{"formula": "Pd2ZrSi2", "sg": "I4/mmm", "xc": "r²SCAN+rVV10", "enthalpy of formation [eV atom⁻¹]": -0.8}
{"formula": "rubidium", "sg": "Im-3m", "case": "+0.8% equibiaxial strain in (001)", "xc": "DFT (LDA)", "remark": "doubtful: the k-mesh, or the interpolation on it, may be too coarse", "energy relative to the unstrained structure [meV atom⁻¹]": -0.295, "average in-plane stress (tensile positive) [GPa]": -0.034}
{"formula": "epsilon-dititanium nitride", "case": "uniaxial strain ∥ [110]: +2.4%", "xc": "DFT (r2SCAN)", "electronic DOS in a window of about ±0.2 eV centered on the Fermi energy [states/eV per atom]": 0.461, "directionally averaged bare plasma frequency [eV]": 3.791, "⟨ρλ⟩ (orientational average) [10⁻¹⁶ Ω m²]": 13.26, "energy relative to the unstrained structure [meV atom⁻¹]": 7.722, "σ (uniaxial, tension positive) [GPa]": 8.274}
{"formula": "Ge3Si", "sg": "P-4m2", "case": "+3% equibiaxial strain in (001)", "xc": "GFN1-xTB (tight binding)", "remark": "doubtful: the gap is so narrow that the bands may be crossed or inverted", "theoretical lowest direct bandgap [eV]": 0.147}
{"formula": "silver", "case": "external pressure of 4.5 GPa", "xc": "DFT (PBEsol)", "average band velocity magnitude at EF [10⁵ m/s]": 14.28, "directionally averaged bare plasma frequency [eV]": 9.347, "⟨ρλ⟩ (orientational average) [10⁻¹⁶ Ω m²]": 8.172, "experiment": "Ag (Fm-3m) at ambient pressure: plasma energy = 9.2 eV (optical constants)"}
{"formula": "hafnium nitride", "sg": "P63/mmc", "case": "cell parameters taken from NbN", "xc": "DFT (PBEsol)", "lowest q = 0 optical phonon frequency ν_opt (minus sign if imaginary) [cm^-1]": 147.6, "phonon contribution to the basal-plane electrical resistivity at 300 K [μΩ cm]": 16.07, "phonon resistivity ρph parallel to c at T = 300 K [μΩ cm]": 6.405, "dimensionless electron–phonon coupling λel-ph": 0.373, "conduction-electron mean free path at 300 K [nm]": 10.04, "experiment": "unstrained HfN (fcc, Fm-3m): resistivity = 33 μΩ cm; unstrained HfN (rock-salt, Fm-3m): resistivity = 33 μΩ cm (bulk, approximate)"}
{"formula": "GeSi3", "sg": "P3m1", "case": "-1.6% equibiaxial strain in (0001)", "xc": "WC", "orientationally averaged effective hole mass (harmonic average) [m0]": 0.212}
{"formula": "Pb2MgS3", "sg": "P-3m1", "xc": "PET-OMAD-S (machine-learned potential)", "shear modulus (VRH average) [GPa]": 38.12, "Hill Young's modulus EH [GPa]": 94.39, "C11 [GPa]": 99.33, "C12 [GPa]": 37.46, "C13 [GPa]": 38.27, "C33 [GPa]": 115.3}
{"formula": "antifluorite sodium oxide", "xc": "optB88-vdW", "conduction-band effective mass [m0]": 0.33}
{"formula": "cubic cadmium sulfide", "sg": "F-43m", "case": "external pressure of 2 GPa", "xc": "GW (G0W0@PBEsol)", "theoretical electronic band gap [eV]": 2.0, "experiment": "CdS (sphalerite, F-43m) at ambient pressure: band gap = 2.42 eV (298 K)"}
{"formula": "calcium carbide", "sg": "I4/mmm", "case": "biaxially strained by +2.4% in the (100) plane, cell otherwise fixed", "xc": "DFT (PBEsol)", "nearest-neighbor distance averaged over all atoms [Å]": 1.714, "minimum first-shell distance around Ca [Å]": 2.611, "longest Ca–neighbour distance in the first coordination sphere [Å]": 2.805}
{"formula": "ZnKP", "sg": "P-6m2", "case": "cell parameters taken from KZnAs", "xc": "SCAN", "conduction-band effective mass [m0]": 0.12}
{"formula": "V3N", "sg": "P6322", "case": "on the lattice of Ni3N", "xc": "DFT (r2SCAN)", "electronic DOS in a window of about ±0.2 eV centered on the Fermi energy [states/eV per atom]": 1.065}
{"formula": "rock-salt barium telluride", "sg": "Fm-3m", "case": "uniaxial strain ∥ [110]: -1.5%", "xc": "PBE+D3(BJ)", "orientationally averaged effective hole mass (harmonic average) [m0]": 0.384, "energy relative to the unstrained structure [meV atom⁻¹]": 1.040, "σ (uniaxial, tension positive) [GPa]": -0.507}
{"formula": "PdK2C2", "sg": "P-3m1", "case": "uniaxial strain ∥ [0001]: +1.5%", "xc": "GLLB-SC", "conduction-band effective mass [m0]": 0.49}
{"formula": "PtTiSi", "sg": "F-43m", "xc": "PBEsol0", "theoretical electronic band gap [eV]": 2.5}